TlBaVF6 [P3m1]
functional: HSE06
theoretical smallest direct gap: 3.69 eV
theoretical Eg (with SOC): 3.62 eV

C8H8Cl3N3O4S2 [P-1]
functional: HSE06
theoretical smallest direct gap: 4.36 eV
theoretical Eg (with SOC): 4.31 eV

RbCuCl3 [C2/c]
functional: r2SCAN
theoretical smallest direct gap: 1.05 eV

Rb2MoF6 [P-3m1]
functional: HSE06
theoretical smallest direct gap: 2.23 eV

BaPbHgO2Br2 [Cm]
functional: r²SCAN+rVV10
theoretical smallest direct gap: 3.17 eV
theoretical Eg (with SOC): 2.85 eV

BaAg2S2 [I41/amd]
functional: HSE06
theoretical smallest direct gap: 3.15 eV
theoretical Eg (with SOC): 3.04 eV

Ba(O2)3 [C2/c]
functional: HSE06
theoretical smallest direct gap: 1.30 eV

C7H5FO3 [P21/c]
functional: HSE06
theoretical smallest direct gap: 3.75 eV
theoretical Eg (with SOC): 3.75 eV